DFT results

We ran r2SCAN on orthorhombic Cu5AgAu4 (space group Pmmm, orthorhombic) and found that its calculated band gap with spin-orbit coupling is 0.00 eV.

When orthorhombic ordered Mg0.5Zn1.5Cu (space group Cmcm, orthorhombic) is calculated with r2SCAN, the interband ε2 (0.5 eV) is 105, the interband ε2 (0.75 eV) is 65, the interband ε2 (1 eV) is 45, the interband ε2 (1.25 eV) is 30, the interband ε2 (1.5 eV) is 25 and the interband ε2 (2 eV) is 21.

When inverse spinel CoGa2O4 (space group Imma, orthorhombic) is calculated with HSE06, the sizes of the largest moments within atomic spheres (Co) is 2.60 μB.

We ran r²SCAN+U on FeInNpO6 (space group P42nm) and found that its effective density of valence states at 300 K is 2.5e+21 per cm³, its distance to the next valence band of its spin is 0.00 eV and its distance to the valence top of the other spin is 0.34 eV.

We ran r²SCAN+rVV10 on In2U3Se6 (space group C2/m) and found that its states at Fermi level with spin-orbit coupling is 0.51 per eV per atom.

We ran r2SCAN on Zr4Mn (space group I4/m) and found that its volume is 21.1 Å³ per atom.

We ran HSE06 on triclinic C4H10NO5P (space group P-1, triclinic) and found that its calculated band gap is 7.79 eV.

When orthorhombic ThMoB4 (space group Cmmm, orthorhombic) is calculated with r2SCAN, the energy of formation is -0.60 eV per atom.